First-principles data

According to DFT-r2SCAN, the intrinsic stacking fault on (1 1 1) with displacement vector 1/6[1 1 -2] in fcc Au (remark: not checked against measurements) has a stacking fault energy of 0.032 J/m².
According to DFT-r2SCAN, the intrinsic stacking fault on (1 1 1) with displacement vector 1/6[1 1 -2] in fcc Ir (remark: not checked against measurements) has a stacking fault energy of 0.439 J/m².
According to DFT-PBEsol, the complex stacking fault on (1 1 1) with displacement vector 1/6[1 1 -2] in L12 Al3Li (remark: not checked against measurements) has a stacking fault energy of 0.239 J/m².
According to DFT-PBEsol, the intrinsic stacking fault on (1 1 1) with displacement vector 1/6[1 1 -2] in fcc Cu (remark: not checked against measurements) has a stacking fault energy of 0.048 J/m².